DFT results

Fe2PtAl3 (P4/mmm), neutral Fe vacancy, 24-atom cell, from the pure elements
functional: LDA
remark: doubtful: it includes the strain energy of another functional's geometry
formation energy E_f: 1.11 eV

triclinic Ga3In4PAs6 (P1, no. 1), As_Ga^0 defect (site 3 of 3), pure-element reservoirs, 28-atom supercell
functional: HSE06
remark: doubtful: it includes the strain energy of another functional's geometry
formation energy E_f: 2.37 eV